Crystal & System & Theory & Remark & Adsorption energy, negative when adsorption is favourable [eV] \\
\hline
1,2,4-triazole adsorbed on amorphous SiO2 with 4.1 F per nm² & non-dissociative adsorption, θ = 0.69 nm⁻² & RPBE-D3//r2SCAN+rVV10 & not checked against measurements; one small patch, and a learned potential made the glass; the surface is metastable, as it has a lower form & -0.44 \\